Simulation summary

r²SCAN run on Sc4P3Te [R-3m] finished: volume = 20.3 Å³/atom
derived from the RPA on the volume (on r2SCAN's orbitals) run on NaCl-type ThS finished: mass of Th per volume by the RPA = 8.42 g/cm³